Calculated properties

Formula; Symmetry; System; Theory; Result
orthorhombic La2Ni4Si3Ge; Amm2; -; PET-OMat-S (machine-learned potential); "shear modulus (Hill average) 52.39 GPa; Young's modulus (Hill average) 136.1 GPa; highest zone-centre vibration of the computed cell 327.4 cm⁻¹; energy of mixing from LaNi2Ge2 and LaNi2Si2 in the I4/mmm structure -2.809 meV/atom; Poisson's ratio (Hill average) 0.299; longitudinal speed of sound in a polycrystal 5.229 km/s"
CoFe; -; thin (010)-oriented layer, roughly 10 Å in thickness, corresponding to a {110} face of the cubic parent; GGA-PBEsol; "density of states within about 0.2 eV of the Fermi level 0.920 states/eV per atom; spin polarisation near the Fermi level -65.24 %; largest spin moment on one atom 2.828 μB"